compound & symmetry & system & theory & remark & substitutional energy [eV] \\
\hline
Sc3GeN2 & P63/mmc & As substituting for N, 1 in 12 & r2SCAN+D3(BJ)-ATM & doubtful: it includes the strain energy of another functional's geometry & 3.39 \\
Ni$_3$AgCu$_2$Sn$_2$ & P-4m2, #115 & Au atom occupying an Ag lattice site, 1 in 4 & DFT-PBEsol & - & -0.29 \\
Al$_4$Zr$_2$C$_5$ & R-3m, #166 & Bi atom occupying a Zr lattice site, 1 in 6 & DFT-PBEsol & - & 6.89 \\
LaPdCuSn$_2$ & Cmme, #67 & Pt atom occupying a Pd lattice site, 1 in 6 & DFT-r2SCAN & - & -0.36 \\
Ni$_6$GeTe$_2$ & I4mm, #107 & S atom occupying a Te lattice site (8-fold site), 1 in 8 & DFT-HSE06 & - & -0.08 \\
AgBC$_4$N$_4$ & P-43m, #215 & Ca atom occupying an Ag lattice site, 1 in 4 & DFT-HSE06 & doubtful: it includes the strain energy of another functional's geometry & -1.96 \\
Mn5Si3-type Zr5Si3 & P63/mcm & As substituting for Si, 1 in 12 & PET-OMat-S (machine-learned potential) & - & -0.60 \\
La$_3$AgSiSe$_7$ & P6$_3$, #173 & As atom occupying a Se lattice site (site 1 of 3), 1 in 28 & DFT-r2SCAN & - & 2.42 \\
Co$_3$NiSi$_8$ & P4/mmm, #123 & Bi atom occupying a Si lattice site (next to 2 Co and 2 Ni), 1 in 32 & DFT-r2SCAN & - & 3.47 \\
AuBiOSe & P21 & N substituting for O (site 1 of 2), 1 in 8 & DFT-PBEsol & - & 3.59 \\
ilmenite-type LiNbO$_3$ & - & Re atom occupying a Nb lattice site, 1 in 8 & DFT-r2SCAN & doubtful: the run may have ended in a false, metastable or unconverged electronic or spin state & 5.47 \\
V$_2$SiO$_5$ & I4$_1$/amd, #141 & Zr atom occupying a vanadium lattice site, 1 in 8 & DFT-r2SCAN & - & -2.25 \\
La$_4$MnOSe$_6$ & P6$_3$mc, #186 & Sb atom occupying a Se lattice site (5-fold site), 1 in 12 & DFT-r2SCAN & - & 2.74 \\
Ca$_2$La$_2$Ru & P2/m, #10 & Ni atom occupying a Ru lattice site, 1 in 6 & DFT-PBEsol & - & 0.07 \\
Ca$_3$AuSn$_3$Ge$_2$ & P31m, #157 & Na atom occupying a Ca lattice site, 1 in 9 & PET-OMat-S (machine-learned potential) & - & 1.12 \\
Cd$_5$HgS$_4$Te$_2$ & P1, #1 & As atom occupying a S lattice site (site 3 of 4), 1 in 16 & r2SCAN+SOC & doubtful: it includes the strain energy of another functional's geometry & 1.97 \\